gaseous TaHCl, name: chlorohydridotantalum; B2GP-PLYP-D3(BJ)//ωB97X-D3(BJ) (remark: not checked against measurements; a ground state's spin is unsure); vertical ionization energy: 7.68 eV; adiabatic ionization energy: 7.40 eV; adiabatic electron affinity: 1.39 eV; anion vertical detachment energy: 1.56 eV
ring cleavage of surface-bound cyclo[CCCH2CHCCCHCH2] to give the open-chain species CCHCH2CCCH2CHC* on Ir(211); RPBE//rev-vdW-DF2; activation barrier from the adsorbed reactant: 0.93 eV
monoclinic P21/c Hf0.5Zr0.5O2 with uncompensated V_O on 1.56% of the O sites, in-plane lattice fixed to the polar phase's (001) plane at -2% biaxial strain, most stable orientation of this phase, one Hf16Zr16O63 special quasirandom structure; r²SCAN+rVV10 (remark: not checked against measurements); energy relative to the polar Pca21 film: -25.0 meV per formula unit
reaction BiI2(g) + e⁻ → BiI(g) + I⁻(g); r²SCAN-D4//ωB97X-D3(BJ) (remark: not checked against measurements); thermochemical threshold energy at 0 K: -1.25 eV